First-principles data

epitaxial Al₀.₅Ga₀.₅N constrained to the in-plane lattice of its GaN(0001) substrate, mean line of the regular Ga atoms inside the Al0.5Ga0.5N in a stack / r²SCAN ΔSCF on HSE06 geometries (remark: one small model of the interface; the alloy is an ordered stand-in; includes this model's interface dipole) / difference of the Ga 2p binding energy from that of gaseous GaCl3 (the solid's counted from the valence band maximum of GaN, and the gas's from the vacuum level) -10.35 eV
epitaxial Al₀.₂₅Ga₀.₇₅As constrained to the in-plane lattice of its GaAs(001) substrate, mean line of the regular Ga atoms inside the GaAs in a stack / PBEsol ΔSCF on HSE06 geometries (remark: one small model of the interface; the alloy is an ordered stand-in) / difference of the Ga 2p binding energy from that of gaseous GaCl3 (the solid's counted from the valence band maximum of GaAs, and the gas's from the vacuum level) -9.14 eV